* thermal ALD of RuAl on Al-terminated RuAl(100) from Ru(EtCp)2, then AlH(CH3)2, doses: 10 Pa for 2 s then 100 Pa for 10 s, with 5 s purges: a mean-field microkinetic model on optB88-vdW//rev-vdW-DF2 (worse than guessing on published processes) (remark: this model missed its lab check; depends on steps whose barriers are unknown; the model has no sink for the precursor's carbon, so any that stays limits growth; no growth of RuAl, with solid C favoured; that may be false, as this functional puts deposition too far uphill; not yet steady) net number of Al atoms deposited per unit area per cycle at 200 °C 0.041 atoms/nm², net number of Ru atoms deposited per unit area per cycle at 200 °C 0.00 atoms/nm²
* thermal ALD of TiAl on Al-terminated γ-TiAl(110) from TiBr4, then Al(C2H5)3, doses: 10 Pa for 2 s then 100 Pa for 10 s, with 5 s purges: a mean-field microkinetic model on rev-vdW-DF2 (worse than guessing on published processes) (remark: this model missed its lab check; saturation is unsure, as dense layers rebuild the surface; the cycles deposit an excess of the co-reactant's metal, with solid C favoured; the co-reactant alone keeps depositing its own metal) net number of Al atoms deposited per unit area per cycle at 400 °C 26 atoms/nm², net number of Ti atoms deposited per unit area per cycle at 400 °C 0.00 atoms/nm²